Calculated properties

When a surface Pt atom (bonded to 9 Pt, and to Cl and Ti of the adsorbate; 0.1 Å above the adsorbate-free surface's top heavy atom; one of 2 alike) beside the adsorbed product of the step TiCl4 → TiCl3* + Cl* on bare Pt(111) slab (coverage = 0.94/nm2) is calculated with r²SCAN ΔSCF on r²SCAN+rVV10 geometries (remark: its lab check passed, but had no case like this; the program warned about the relaxation's electronic state; the product may have lower forms), the binding energy of the Pt 4f7/2 photoemission line (zero at the Fermi level, calibrated using one measured line) is 70.86 eV, the Pt 4f7/2 relative binding energy (substrate line set to zero) is -0.20 eV, the ΔBE_initial(Pt 4f7/2) vs. substrate peak is -0.30 eV and the final-state component of the Pt 4f7/2 CLS (referenced to the substrate line) is 0.10 eV.